* LaSc<sub>2</sub>In<sub>2</sub>Ga (space group I4/mmm): PET-OMat-S (machine-learned potential) formation energy from the elements -0.5 eV/atom
* Mg5Cu3 (space group Cmmm), on the lattice of Mg5Au3: HSE06 computed energy band gap 0.0 eV
* Be<sub>4</sub>ZrTi (space group Immm), -0.5% (001) biaxial strain: r2SCAN (remark: without LO-TO splitting) highest optical phonon frequency at Γ 635 1/cm
* PdCd<sub>2</sub> (space group P-3m1): SevenNet-0 (machine-learned potential) V/N 19 A^3/atom